rhombohedral titanium aluminum carbide Ti<sub>2</sub>Al<sub>7</sub>C in R-3m by r2SCAN, from the optical spectrum → ħω_p (Drude) 6.37 eV
orthorhombic thallium niobium tungsten oxide TlNbWO<sub>6</sub> in Ima2, gap: HSE06, wavelength: 589, thickness: 500 by an independent-particle absorption spectrum (r2SCAN, shifted to HSE06's gap) → Abbe number V<sub>d</sub> 19.0
LaRh2Ge2 in I4/mmm by r2SCAN → formation energy -0.95 eV per atom
tetragonal lithium silver germanide Li<sub>2</sub>AgGe<sub>2</sub> in I4<sub>1</sub>/amd by r2SCAN → formation energy -0.24 eV per atom
cubic intermetallic ScNi<sub>2</sub>Zn in Fm-3m by r2SCAN → density 7.08 g/cc, energy above the lowest-energy combination of other phases 44 meV atom⁻¹, cohesive energy (E<sub>coh</sub>) 4.10 eV per atom, density of states at the Fermi level 0.69 per eV per atom
monoclinic potassium mercury indium oxide KHg<sub>2</sub>InO<sub>4</sub> in C2/m, gap: HSE06, wavelength: 589, thickness: 500 by r2SCAN with independent particles and HSE06's gap → spread in the absorption edge across light polarizations 0.89 eV, α at λ = 589 nm 0.00 per μm, theoretical maximum solar cell efficiency for a film 500 nm thick 2.5 %, high-frequency dielectric constant ε<sub>∞</sub> in the independent-particle approximation 3.99, Abbe number V<sub>d</sub> 19.4
monoclinic Na<sub>3</sub>Ti<sub>2</sub>Si<sub>2</sub>O<sub>8</sub>(PO<sub>4</sub>) in Cc by r2SCAN → density 3.05 g/cc, energy above the lowest-energy combination of other phases 27 meV atom⁻¹, cohesive energy (E<sub>coh</sub>) 5.82 eV per atom
rhombohedral Y<sub>2</sub>GeI<sub>2</sub> in R-3m by rev-vdW-DF2 → V/N 32.1 A^3/atom
rhombohedral Pb<sub>3</sub>In<sub>2</sub>Se<sub>3</sub>Cl<sub>2</sub> in R3m by r2SCAN+rVV10 → V/N 29.9 A^3/atom
Ti2SnC MAX phase in P63/mmc by PBEsol → density 6.47 g/cc, density of states at the Fermi level 0.45 per eV per atom [experimental value: density = 6.36 g/cm³]
triclinic Cd<sub>2</sub>B<sub>5</sub>O<sub>9</sub>I·H<sub>2</sub>O in P1 by r2SCAN → V/N 10.6 A^3/atom
tetragonal Li<sub>2</sub>CaSiO<sub>4</sub> in I-42m by r2SCAN → maximum electromechanical coupling coefficient k_t² 4.9 %, piezoelectric charge coefficient d<sub>33</sub> along the direction of its maximum 7.3 pC/N, largest e<sub>33</sub> over all crystal orientations 0.89 C m⁻², largest transverse piezoelectric stress coefficient e<sub>31</sub>,f of a film clamped in plane 1.42 C m⁻², maximum longitudinal piezoelectric voltage coefficient 79.9 mV m/N, highest thin-film figure of merit for energy harvesting (e31,f²/ε) 19.0 GPa